| Crystal | Space group | Case | Functional | Remark | Electron affinity χ [eV] |
|---|---|---|---|---|---|
| Sr2CdO3 (100) | Immm, #71 | 10.6 Å film | DFT-HSE06 | - | 2.3 |
| CoPSe | Pbca | (001) surface, 5.5 Å film | HLE16 | - | 6.0 |
| CaVO3 | - | (100) film, about 8 Å thick | DFT-HSE06 | doubtful | 4.5 |
| ordered In0.2Ga0.8As0.4Sb0.6 (11-20) | R3m, #160 | 8.5 Å film | DFT-HSE06 | - | 3.7 |
| CsHg2GaTe4 | I222 | (001) surface, 4.7 Å film | DFT-PBEsol | - | 3.2 |
| Sc2In3N5 | R3m | (11-20) surface, 7.0 Å film | DFT-r2SCAN | - | 3.4 |
| CaAgF3 | R3c | (11-20) surface, 11.9 Å film | DFT-HSE06 | - | 3.0 |
| Sr2MgSb2 | Cmc21 | (110) surface, 9.2 Å film | DFT (LDA) | - | 2.6 |
| α-TeO2 (101) | - | 4.1 Å film | WC | - | 3.3 |
| ordered Ga0.2Al0.8As0.4Sb0.6 (100) | I-4m2, #119 | 8.4 Å film | DFT-HSE06 | - | 4.0 |
| SrHfP2 (11-20) | R3m, #160 | 9.6 Å film | r2SCAN+SOC | - | 3.3 |
| KRhTe2 (11-20) | R3m, #160 | 8.2 Å film | DFT-r2SCAN | - | 3.3 |
| SrO2 | Immm | (100) surface, 18.9 Å film | r2SCAN+D3(BJ)-ATM | - | 1.3 |
| Cu2SiS3 | Cmc21 | (100) surface, 10.8 Å film | DFT-PBEsol | - | 3.7 |
| LaSnSe | P4/nmm | (100) surface, 4.2 Å film | DFT-HSE06 | doubtful | 4.4 |
| NaAuC2 (110) | P4/mmm, #123 | 5.3 Å film | DFT-PBEsol | - | 3.6 |
| ordered GaSe0.5S0.5 | R3m, #160 | sheet, 1 layer | r2SCAN+D3(BJ) | doubtful | 3.5 |
| ZnWO4 (010) | P21/c, #14 | 4.7 Å film | DFT-r2SCAN | - | 4.2 |
| Ga3N2P | P3m1 | (11-20) surface, 6.8 Å film | r2SCAN+D3(BJ)-ATM | - | 4.1 |
| IrSF | - | point defect Ni_Ir in a sheet, 1 in 12 | DFT-HSE06 | doubtful | 5.5 |
| KHI2 (100) | I4/mcm, #140 | 7.9 Å film | DFT-r2SCAN | - | 1.8 |
| Al3PAs2 | C2 | (100) surface, 17.8 Å film | optPBE-vdW | - | 4.5 |
| Li3CuCl4 (11-20) | R3m, #160 | 7.6 Å film | DFT-PBEsol | - | 2.5 |
| ordered MoS0.5SeTe0.5 | Cm, #8 | sheet, 1 layer | MGGAC | doubtful | 4.3 |